Calculated properties

* ScTi2InC in P4/mmm: rev-vdW-DF2 near-Fermi-level density of states (DOS, window half-width ≈ 0.2 eV) 0.689 states/eV per atom
* Pt2NiGa in P4/mmm, +6.75% shear strain between [001] and [100]: optB88-vdW near-Fermi-level density of states (DOS, window half-width ≈ 0.2 eV) 0.857 states/eV per atom, average Fermi velocity 2.774 10⁵ m/s, near-E_F spin polarization -15.02 %, largest on-site spin moment 0.360 μ_B, elastic strain energy 16.75 meV/atom, τ 5.505 GPa
* Sn2P2TeSe in Imm2: DFT (LDA) near-Fermi-level density of states (DOS, window half-width ≈ 0.2 eV) 0.423 states/eV per atom
* Hf2TaCN2 in I4/mmm: DFT-r2SCAN near-Fermi-level density of states (DOS, window half-width ≈ 0.2 eV) 0.255 states/eV per atom, intraband plasma frequency ω_p (isotropic average) 7.272 eV, ħω_p,ab 8.538 eV, c-axis unscreened plasma energy 3.585 eV, direction-averaged resistivity scaling figure of merit (ρ_0λ) 9.130 10⁻¹⁶ Ω m², product of resistivity and electron mean free path in the ab plane 6.828 10⁻¹⁶ Ω m²
* NiAuSn in I4/mmm, +1.5% uniaxial strain along [100]: DFT-HSE06 near-Fermi-level density of states (DOS, window half-width ≈ 0.2 eV) 0.447 states/eV per atom, elastic strain energy 0.887 meV/atom, applied uniaxial stress (σ > 0 for tension) 1.294 GPa
* TaNiAl2 in P4/mmm: mBEEF near-Fermi-level density of states (DOS, window half-width ≈ 0.2 eV) 0.428 states/eV per atom, average Fermi velocity 4.426 10⁵ m/s
* Au2AgGa2 in P-3m1: LAK near-Fermi-level density of states (DOS, window half-width ≈ 0.2 eV) 0.254 states/eV per atom
* rocksalt HfC, +1.5% uniaxial strain along [110]: DFT-r2SCAN near-Fermi-level density of states (DOS, window half-width ≈ 0.2 eV) 0.123 states/eV per atom, intraband plasma frequency ω_p (isotropic average) 3.704 eV, direction-averaged resistivity scaling figure of merit (ρ_0λ) 27.45 10⁻¹⁶ Ω m², elastic strain energy 3.854 meV/atom, applied uniaxial stress (σ > 0 for tension) 6.648 GPa